Simulation summary

r²SCAN+rVV10 gives Ga3Cu3Te4Se2 (C2) a hull distance of 17 meV per atom, a cohesive energy (E_coh) of 3.46 eV/atom, a density ρ of 5.90 g/cc and a formation energy per atom including spin-orbit coupling of -0.377 eV/atom.

r²SCAN+rVV10 gives YBrCl2 (C2/m) a hull distance of 18 meV per atom, a cohesive energy (E_coh) of 4.61 eV/atom and a density ρ of 3.17 g/cc.

r2SCAN gives Al5Ni6Mn (Cmmm) a formation energy of -0.61 eV/atom.

r²SCAN+rVV10 predicts that AgBiSnSe3 (P21/m) has an effective electron mass at 3° to the [10−1] direction of 0.18 m₀, a me* along b of 0.29 m₀ and an effective electron mass at 2° to the [101] direction of 0.48 m₀.